DFT results

| crystal | symmetry | theory | remark | net magnetic moment μ [Bohr magnetons per atom] |
|---|---|---|---|---|
| PtSiSb | Pbca, No. 61 | r2SCAN+rVV10 | - | 0.00 |
| V3GaC2 | P63/mmc | DFT-PBEsol | - | 0.00 |
| orthorhombic yttrium molybdate | Pbcn, No. 60 | r2SCAN+U | - | 0.00 |
| Sc7In8RuF48 | R-3, No. 148 | DFT-r2SCAN | the magnetic order is undecided | 0.02 |
| MgHg2Se3 | Imm2, No. 44 | DFT-HSE06 | - | 0.00 |
| Ba2GdInSe5 | Cmc2_1, No. 36 | DFT-r2SCAN | - | 0.00 |
| Pb7MnGa16Te16Se16 | C2 | HSEsol | the magnetic order is undecided | 0.09 |
| ordered AgGa0.875Al0.125O2 | C2/m, No. 12 | r2SCANh | - | 0.00 |
| Pd5PbP | P4/mmm, No. 123 | DFT-r2SCAN | - | 0.00 |
| beta-digallium triselenide | - | r2SCAN+rVV10 | - | 0.00 |
| Zr15PdSi16 | C2, No. 5 | DFT-r2SCAN | - | 0.00 |
| Ba5As2O2 | Ima2, No. 46 | r2SCAN+rVV10 | - | 0.00 |
| Be15InSi16As32 | I-4, No. 82 | DFT-r2SCAN | - | 0.00 |
| K6CdBr8 | Fm-3m | r2SCAN+rVV10 | - | 0.00 |
| CaMg7Zn16As16 | C2/m, No. 12 | r2SCANh | - | 0.00 |
| zircon scandium vanadate | - | DFT-HSE06 | - | 0.00 |